| compound | symmetry | case | theory | volume [Å³ per atom] |
|---|---|---|---|---|
| MoV | Cmmm | - | vdW-DF-cx | 14.3 |
| InGa3Te4 | P3m1 | -1.6% biaxial strain in the (0001) plane | PET-OMAD-S+D3(BJ) (machine-learned potential) | 28.3 |